the reaction Ru(dmbd)(CO)3* → Ru(dmbd)(CO)2* + CO* on Ru(10-15) precovered with 1.2 dmbd per nm², 1.69 nm² cell, dmbd: 2,3-dimethylbutadiene | harmonic transition-state theory on optB88-vdW//rev-vdW-DF2 (remark: the same calculation in rev-vdW-DF2 missed its lab check on clean surfaces' barriers; only an estimate, as no saddle converged; may be too fast, as any rise to the separated fragments isn't counted) | log10 of the reactive uptake coefficient at 300 °C, excluding site blocking by the layer: 0.0
the reaction RhCp(CO)2* → Rh(cyclo[CCHCHCHCH])(CO)2* + H* on Rh(211) precovered with 1.7 (Cp) per nm², 1.78 nm² cell | harmonic transition-state theory on rev-vdW-DF2 (remark: this method missed its lab check on clean surfaces' barriers; the layer rearranges into a higher form than its reference, and a lower one may exist; the search may have missed a lower arrangement of the layer; the barrier may be too low, as DFT didn't follow the whole path; DFT didn't follow the whole path; the saddle is mainly another motion than the bond's breaking; may be too fast, as any rise to the separated fragments isn't counted) | log10 of the reactive uptake coefficient at 300 °C, excluding site blocking by the layer: 0.0
the reaction Ir(MeCp)(cod)* → Ir(cyclo[CCH2CH2CHCHCH2CH2CH])(MeCp)* + H* on Ir(211) precovered with 7.7 NH per nm², 1.82 nm² cell, cod: 1,5-cyclooctadiene | harmonic transition-state theory on RPBE//rev-vdW-DF2 (remark: any barrier to entering the layer is left out; DFT didn't follow the whole path; may be too fast, as any rise to the separated fragments isn't counted) | log10 of the reactive uptake coefficient at 300 °C, excluding site blocking by the layer: -45.4
bond-breaking step MoO₂Cl₂* → MoOCl₂* + oxygen adatom on molybdenum (321) with a preadsorbed NH density of 12.6 nm⁻², simulation cell of 1.11 nm² in the surface plane | harmonic transition-state theory on r²SCAN+rVV10//rev-vdW-DF2 (remark: the same calculation in rev-vdW-DF2 missed its lab check on clean surfaces' barriers; the barrier may be far too high, as the path may not begin at the reactant's lowest pose; the layer rearranges into a higher form than its reference, and a lower one may exist; the barrier may be far too high, as the top wasn't joined to the reactant; no saddle, as the path falls straight to the products; may be too fast, as any rise to the separated fragments isn't counted) | log10 of the reactive uptake coefficient at 300 °C, excluding site blocking by the layer: 0.0